Computed values

Within Hartree-Fock, CsLi$_2$TaS$_4$ (I$\bar{4}$2m, tetragonal) is found to have a mean atomic volume of 29.5 Å^3/atom.